formula & space group & system & functional & remark & result \\
\hline
A15 Mo3Ga & Pm-3n & - & LDA & - & DOS within ~0.2 eV of E_F 0.432 states/eV per atom \\
tetragonal Ca-Al-Zn compound CaAl3Zn & #107 & fixed CaMg3Zn cell & PBEsol & - & DOS within ~0.2 eV of E_F 0.360 states/eV per atom; direction-averaged Drude plasma frequency 4.954 eV; ω_p (basal plane) 5.539 eV; Drude plasma frequency for light polarized along c 3.500 eV; orientationally averaged ρλ figure of merit 17.13 10⁻¹⁶ Ω m²; resistivity–mean free path product in the basal plane 14.08 10⁻¹⁶ Ω m² \\
cubic Y-Ag-Al compound YAg2Al & #225 & - & r²SCAN+SOC & - & DOS within ~0.2 eV of E_F 0.337 states/eV per atom; Fermi velocity averaged over the Fermi surface 7.089 10⁵ m/s \\
cubic Mo6AlSi (molybdenum aluminum silicide) & #200 & - & TM & - & DOS within ~0.2 eV of E_F 0.498 states/eV per atom \\
trigonal SnSeTe & #164 & ε_biax = +1.5% in the (0001) plane & HSE06 & doubtful & DOS within ~0.2 eV of E_F 0.421 states/eV per atom \\
rhombohedral BAl3AsSb3 & #160 & - & r²SCAN+SOC & - & DOS within ~0.2 eV of E_F 0.015 states/eV per atom \\
MoSi2-type Au2Al & #139 & ε_biax = -1% in the (001) plane & HSE12 & - & DOS within ~0.2 eV of E_F 0.194 states/eV per atom; Fermi velocity averaged over the Fermi surface 13.71 10⁵ m/s; strain energy per atom 1.939 meV per atom; mean in-plane stress σ_∥ (positive = tensile) -1.742 GPa \\
orthorhombic Zr-Ta-Al compound ZrTaAl & #74 & - & PBEsol & - & DOS within ~0.2 eV of E_F 0.873 states/eV per atom; Voigt–Reuss–Hill shear modulus 77.48 GPa; Hill-averaged Young's modulus 196.3 GPa; direction-averaged Drude plasma frequency 3.683 eV; orientationally averaged ρλ figure of merit 12.57 10⁻¹⁶ Ω m²; polycrystalline Poisson's ratio ν (Hill average) 0.267 \\
hexagonal Hf4CuZnN2 (hafnium copper zinc nitride) & #187 & fixed Hf4AuZnN2 cell & PBEsol & - & DOS within ~0.2 eV of E_F 0.594 states/eV per atom \\
tetragonal Mo-Ru compound MoRu & #129 & - & LAK & - & DOS within ~0.2 eV of E_F 1.021 states/eV per atom; Fermi velocity averaged over the Fermi surface 3.471 10⁵ m/s \\
cubic Cu-In-Sn compound Cu6InSn & #225 & fixed Ag6InSn cell & r²SCAN & - & DOS within ~0.2 eV of E_F 0.360 states/eV per atom \\
tetragonal HgRh2NiC (mercury rhodium nickel carbide) & #123 & - & PBEsol+SOC & - & DOS within ~0.2 eV of E_F 0.322 states/eV per atom \\